Computed values

According to r2SCAN, Bi<sub>Si</sub> in Si<sub>2</sub>CN<sub>4</sub> (silicon carbodiimide nitride) (#41) has a d<sub>NN</sub>(Bi–N) at q = +1 of 2.10 Å, an off-centre displacement of the Bi atom at charge +1 of 0.46 Å, a d<sub>NN</sub>(Bi–N) at q = 0 of 2.13 Å, an off-centre displacement of the Bi atom at charge 0 of 0.72 Å, a d<sub>NN</sub>(Bi–N) at q = -1 of 2.20 Å and an off-centre displacement of the Bi atom at charge -1 of 0.80 Å.